Simulation summary

Calculations on ZnCd$_2$MgSe$_4$ (space group R3m) with MACE-MPA-0 (machine-learned potential) yield a bulk elastic modulus of 44 GPa. Calculations on Li4HgSb2 (space group R-3m) with GGA-PBEsol (remark: doubtful) yield a direction-averaged optical dielectric constant of 8.926 and a static refractive index n(0) averaged over directions of 2.988. Calculations on BiOF (space group R-3m) with GGA-PBEsol yield a lowest zone-centre optic mode frequency (negative when imaginary) of 61.08 cm-1. Calculations on TiTaSi$_2$C$_4$ (space group P3m1) with r2SCAN meta-GGA yield a crystallographic density D$_x$ of 5.748 g/cm³, an average distance from each atom to its closest neighbor of 1.940 Å, a lattice parameter a of 3.215 Å, a unit-cell parameter c of 10.75 Å and a mean bond length between the Ti site and its 4 nearest neighbours of 2.025 Å. Calculations on InTaTi$_2$ (space group P4/mmm) with r2SCAN meta-GGA yield a ρ × λ (directional average) of 11.07 10⁻¹⁶ Ω m², a ρλ figure of merit for basal-plane transport of 9.214 10⁻¹⁶ Ω m², an out-of-plane (c-axis) ρλ product of 18.52 10⁻¹⁶ Ω m², a ν$_H$ of 0.303, a polycrystalline longitudinal sound velocity of 4.760 km/s and a v$_t$ (polycrystal) of 2.530 km/s. With GGA-PBEsol, we obtain for GaLaOTe$_2$ (space group Pca2$_1$) a mean atomic volume of 24 Å³ per atom. With HSE06 hybrid DFT, we obtain for RuMgO$_4$ (space group P2/c) a mean atomic volume of 11 Å³ per atom. With PET-OMat-S (machine-learned potential), we obtain for Al$_4$AsP$_3$ (space group P3m1) (remark: without LO-TO splitting) a highest-frequency Γ mode without LO–TO splitting of 447 cm-1. With SevenNet-0 (machine-learned potential), we obtain for CaScPt2Zn (space group I-4m2) a lowest zone-centre optic mode frequency (negative when imaginary) of 66.82 cm-1. With GGA-PBEsol, we obtain for Cu2GeS3 (space group Cmc21) a polycrystalline shear modulus in the Voigt-Reuss-Hill approximation of 36.45 GPa, a Young's modulus (Voigt–Reuss–Hill average) of 95.77 GPa, a ν$_H$ of 0.314, a polycrystalline longitudinal sound velocity of 5.419 km/s and a v$_t$ (polycrystal) of 2.824 km/s. Measurements on Cu2GeS3 (high-temperature cubic, F-43m) find a longitudinal speed of sound of 5.66 km/s (polycrystal, ultrasonic). Calculations on AlMn$_4$Nb (space group F-43m) with GGA-PBEsol yield an E$_f$ of -0.2 eV/atom. With GGA-PBEsol, we obtain for AlZnAsS (space group R3m) (-2.4% biaxial strain in the (0001) plane) a mean atomic volume of 20 Å³ per atom.